Calculated properties

| Crystal | Symmetry | System | Theory | Remark | Result |
|---|---|---|---|---|---|
| RhIrTi4 | P4/mmm | neutral vacant Ti site (next to 1 Ir, 4 Rh and 9 Ti), 24 atoms per supercell | rSCAN | - | D(E) averaged from about 0.4 eV below to about 0.4 eV above EF 0.777 states/eV per atom |
| NiSe2 (001) surface | I41/amd | 9.7 Å thick film | DFT (PBEsol) | - | workfunction 4.9 eV |
| Zr4C2TeSe | P-6m2 | Ti substituting for Zr (site 1 of 2), 1 in 16 | PET-OMAD-S (machine-learned potential) | - | substitution energy E_sub 0.6 eV |
| β-WB | Cmcm | (100) surface, 4.7 Å film | DFT-LDA | - | workfunction 4.6 eV |
| Ag4W4Zr3Hf | I4mm | - | DFT (PBEsol) | - | transverse elastic wave velocity in the polycrystal 2.213 km s⁻¹; θD from the mean sound velocity 283.6 K |
| Fe4MnHf5 (110) surface | P4/mmm | 4.4 Å thick film | r2SCAN meta-GGA | - | surface energy γ 2.0 J/m2 |
| Pt4Sn | C2/c | neutral Pt-on-Sn antisite, 30-atom cell, Pt-rich | HSE06 hybrid DFT | doubtful: it includes the strain energy of another functional's geometry | formation energy 0.6 eV |
| Zn7HgS4Te4 | P3m1 | - | SCAN+rVV10 | - | calculated E_gap (HOMO-LUMO) 0.000 eV |
| K2MnF6 | Fm-3m | Cs substituting for K, 1 in 8 | DFT (PBEsol) | - | substitution energy E_sub 0.0 eV |
| Ca2MgZn4Ge3 | P-4m2 | In substituting for Mg, 1 in 4 | r2SCAN meta-GGA | - | lattice constant a 4.189 Å; c-axis length 11.06 Å; average of the 8 shortest interatomic distances from the doping site 2.854 Å; relative change in volume per atom 0.799 % |
| In5As3S3 | Pm | neutral vacant In site (next to 3 As and 1 S), 33 atoms per supercell | TASK | doubtful: the moment doesn't fit the electron count, so bands are partly filled on this k-mesh | net spin magnetic moment per cell 0.667 μB; largest single-site spin moment (m_max) 0.126 μB |
| RuMo2V3 (110) surface | P4/mmm | 8.5 Å thick film | r²SCAN+SOC | - | D(E) averaged from about 0.2 eV below to about 0.2 eV above EF 0.859 states/eV per atom |
| CuAl2O4 | Fd-3m | S substituting for O, 1 in 16 | r2SCAN meta-GGA | - | D(E) averaged from about 0.4 eV below to about 0.4 eV above EF 0.338 states/eV per atom; spin polarization near the Fermi level -57.14 %; net spin magnetic moment per cell 3.092 μB; largest single-site spin moment (m_max) 0.641 μB |
| Al3Ga3N2P4 | Pm | Pb substitutional on Ga (next to 3 N), 1/6 substitution | DFT (PBEsol) | - | substitution energy E_sub 1.9 eV |
| WMoGeSi3 | Cmcm | - | HSE06 hybrid DFT | - | calculated bandgap 0.0 eV |
| V7Ba8O22 | R-3m | Ti substitutional on vanadium (site 4 of 4), 1/7 substitution | HSE06 hybrid DFT | - | net spin magnetic moment per cell 6 μB; largest single-site spin moment (m_max) 1.975 μB |